First-principles data

[r²SCAN+rVV10] Al0.67Sc0.33N (wurtzite, anion-site occupancy: C 2.08%, O 2.08%), σ = 0, single SQS configuration, Al32Sc16CN46O (remark: not checked against measurements): a = 3.268 Å, c-axis lattice constant = 4.980 Å